[r2SCAN meta-GGA] trigonal HfRhGe (P31m, no. 157), neutral germanium-on-hafnium antisite, 27-atom supercell: average outward displacement of the defect's nearest neighbors = -0.024 Å, largest host-atom relaxation distance = 0.848 Å
[DFT (PBEsol)] orthorhombic CaCuBi (Pnma, no. 62), (0 1 0) face, slab thickness = 4.6 Å: work function = 3.20 eV
[vdW-DF2] YCd2BiO6 (R3), neutral O interstitial, 30-atom cell, from the pure elements (remark: doubtful: it includes the strain energy of another functional's geometry): energy of formation = 1.73 eV
[r2SCAN meta-GGA] GaAl5P4As2 (P3m1): length of lattice vector a = 3.920 Å, c = 19.19 Å
[optB86b-vdW] α-As2Te3 (C2/m), W substituting for As (6-fold site), 1 in 12 (remark: doubtful: it includes the strain energy of another functional's geometry): energy of substitution = 1.38 eV
[PET-OMat-S (machine-learned potential)] orthorhombic V3MoMn4 (Pmmm, no. 47): volume = 12.3 Å³/atom
[DFT (PBEsol)] trigonal SrCuO6I (P312, no. 149), neutral oxygen self-interstitial, 27-atom supercell, elemental reference states (remark: doubtful: two programs disagree under PBEsol): energy of formation = 1.24 eV
[r2SCAN meta-GGA] orthorhombic ScTi2Sb (Cmcm, no. 63), (0 0 1) face, slab thickness = 8.0 Å: density of states N(E) averaged over approximately E_F ± 0.2 eV = 1.248 states/eV per atom